DFT results

Within HSE06, orthorhombic Mg14MnNiO16 [#47] is found to have a calculated band gap of 4.01 eV.
tetragonal La5PtZn4 [#123] was studied in r²SCAN, where its shear modulus equals 22.4 GPa, its Young's modulus equals 59.2 GPa, its Poisson ratio equals 0.32, its density equals 7.33 g/cm³, its hydrostatic bulk modulus equals 54.9 GPa and its universal anisotropy index equals 0.19.
cubic H6MnPu2 [#225] was studied in HSE06, where its calculated gap of one spin equals 3.28 eV.
Ba2AgAu [Amm2] was studied in r²SCAN, where its wavelength (dip in reflectance) equals 540 nm and its reflectance (dip in reflectance) equals 42 %.
Within r²SCAN, Zr6MoIn5 [P2/m] is found to have a formation energy of -0.34 eV/atom.
Within r²SCAN, trigonal C5V6 [#151] is found to have an electrons per atom (filled shells, V 3d) of 3.8, a band centre from the Fermi level (filled shells, V 3d) of -3.39 eV, an electrons per atom (filled shells, C 2p) of 3.3 and a band centre from the Fermi level (filled shells, C 2p) of -4.70 eV.
La4Au3Ge [Pmm2] was studied in r²SCAN, where its nearest neighbours (Au–Ge) equals 3.03 Å, its nearest neighbours (Au–Au) equals 3.04 Å, its nearest neighbours (La–Ge) equals 3.13 Å and its nearest neighbours (La–Au) equals 3.17 Å.
hexagonal NiPY [#187] was studied in r²SCAN, where its electrons per atom (filled shells, Y 4d) equals 2.1, its band centre from the Fermi level (filled shells, Y 4d) equals -2.85 eV, its electrons per atom (filled shells, Ni 3d) equals 8.9, its band centre from the Fermi level (filled shells, Ni 3d) equals -2.04 eV, its electrons per atom (filled shells, P 3p) equals 4.0 and its band centre from the Fermi level (filled shells, P 3p) equals -3.91 eV.
BaNiSi2 [R-3m] was studied in r²SCAN, where its wavelength (dip in reflectance) equals 530 nm and its reflectance (dip in reflectance) equals 34 %.
Within r²SCAN, orthorhombic Al10Co2Sc [#63] is found to have an interband ε2 (3 eV) of 24 and an interband ε2 (5 eV) of 9.2.
Sc2Ti4Si3N3 [C2/c] was studied in r²SCAN, where its volume equals 13.1 Å³/atom.
orthorhombic MgNaO7P2Rb [#33] was studied in r²SCAN, where its electron effective mass equals 0.55 m_e.
triclinic Fe3MnO24P6Sb2 [#1] was studied in r2SCAN+U, where its electrons per atom (filled shells, Mn 3d) equals 4.9, its band centre from the valence band top (filled shells, Mn 3d) equals -3.27 eV, its electrons per atom (filled shells, Fe 3d) equals 5.6, its band centre from the valence band top (filled shells, Fe 3d) equals -5.86 eV, its electrons per atom (filled shells, Sb 5s) equals 1.7 and its band centre from the valence band top (filled shells, Sb 5s) equals -5.99 eV.
Within r2SCAN+rVV10 shifted to the HSE06 gap, orthorhombic F5Nb [#62] is found to have a refractive index at long wavelengths of 1.55, an electronic permittivity of 2.42, a refractive index at 589 nm of 1.57, a birefringence at long wavelengths of 0.020, a birefringence at 589 nm of 0.021 and a Abbe number of 53.
Within r²SCAN, monoclinic BaBi2Ni2 [#12] is found to have a field gradient Vzz (Ba) of -6.96 ×10²¹ V/m², a field gradient's asymmetry (Ba) of 0.31, a quadrupole coupling size (Ba) of 39.7 MHz, a highest NQR line (Ba) of 20.2 MHz, a field gradient Vzz (Ni) of -1.60 ×10²¹ V/m² and a field gradient's asymmetry (Ni) of 0.97.
Rb4NaH5 [R-3m] was studied in r2SCAN shifted to the HSE06 gap, where its refractive index at 589 nm (across c) equals 1.68 and its refractive index at 589 nm (along c) equals 1.67.
Within r2SCAN+rVV10, monoclinic CsNbS6 [#9] is found to have a nearest neighbours (S–S) of 2.05 Å, a nearest neighbours (Nb–S) of 2.51 Å and a nearest neighbours (Cs–S) of 3.49 Å.
Within r2SCAN+rVV10 shifted to the HSE06 gap, monoclinic Ba2PuS6Th [#14] is found to have a refractive index at long wavelengths of 2.39, an electronic permittivity of 5.72, a refractive index at 589 nm of 2.70, a birefringence at long wavelengths of 0.052, a birefringence at 589 nm of 0.143 and an onset of direct absorption at 1 per μm of 2.12 eV.
triclinic C13H17NO2S [#2] was studied in r2SCAN+rVV10 shifted to the HSE06 gap, where its refractive index at long wavelengths equals 1.76, its electronic permittivity equals 3.09, its refractive index at 589 nm equals 1.81, its birefringence at long wavelengths equals 0.396, its birefringence at 589 nm equals 0.464 and its Abbe number equals 21.
Within r2SCAN shifted to the HSE06 gap with spin–orbit coupling, γ-Ge4O9Pb is found to have an onset of direct absorption at 1 per μm of 5.02 eV, a calculated onset above band gap of 0.10 eV, an onset of direct absorption at 10 per μm of 5.24 eV, a direct absorption at 589 nm of 0.00 per μm and an efficiency of an ideal solar cell 0.5 μm thick by direct absorption of 0.0 %.
Within r²SCAN, YCuGa [P-6m2] is found to have a field gradient Vzz (Ga) of 11.0 ×10²¹ V/m², a field gradient's asymmetry (Ga) of 0.00, a quadrupole coupling size (Ga) of 45.5 MHz and a highest NQR line (Ga) of 22.7 MHz.
Within r2SCAN with spin–orbit coupling, BrH phase III [#36] is found to have a valence spin splitting of 0.00 meV, a conduction spin splitting of 0.00 meV and a conduction spin splitting coefficient α of 0.14 eV Å.
orthorhombic Ca2LaSi4 [#71] was studied in r²SCAN, where its mean interband ε2 from 800 to 2500 nm equals 23.
orthorhombic MnRu2Ta3 [#65] was studied in r²SCAN, where its states at the Fermi level per eV per atom of its element (Ta 5d) equals 0.61, its states at the Fermi level per eV per atom of its element (Mn 3d) equals 1.13 and its states at the Fermi level per eV per atom of its element (Ru 4d) equals 0.55.
Within r2SCAN+rVV10, β-ClNZr is found to have a field gradient Vzz (Zr) of 4.89 ×10²¹ V/m², a field gradient's asymmetry (Zr) of 0.00, a quadrupole coupling size (Zr) of 20.8 MHz, a highest NQR line (Zr) of 6.25 MHz, a field gradient Vzz (N) of -0.60 ×10²¹ V/m² and a field gradient's asymmetry (N) of 0.00.
Within r2SCAN+rVV10, orthorhombic Ba2BeNpS5 [#36] is found to have a volume of 25.4 Å³/atom.
tetragonal AuBaRhSb2 [#129] was studied in r2SCAN+rVV10, where its volume equals 24.3 Å³/atom.
Within r²SCAN, orthorhombic NbRu6Zr5 [#71] is found to have a bulk modulus of 201 GPa.
Within r²SCAN, tetragonal BN2Na2Rb [#139] is found to have an energy above hull of 0.0 meV/atom, a cohesive energy of 3.76 eV/atom and a density of 3.00 g/cm³.
Within HSE06, Y2RuSnC [P4/mmm] is found to have a calculated band gap of 0.00 eV.
gamma-TiCu [P4/nmm] was studied in r²SCAN, where its electrons per atom (filled shells, Ti 3d) equals 3.0, its band centre from the Fermi level (filled shells, Ti 3d) equals -1.47 eV, its electrons per atom (filled shells, Cu 3d) equals 9.7 and its band centre from the Fermi level (filled shells, Cu 3d) equals -3.49 eV.
monoclinic HO12P4Tb [#14] was studied in r²SCAN, where its electrons per atom (filled shells, Tb 5d) equals 1.1, its band centre from the valence band top (filled shells, Tb 5d) equals -3.36 eV, its electrons per atom (filled shells, H 1s) equals 0.4, its band centre from the valence band top (filled shells, H 1s) equals -7.27 eV, its electrons per atom (filled shells, P 3p) equals 1.1 and its band centre from the valence band top (filled shells, P 3p) equals -5.64 eV.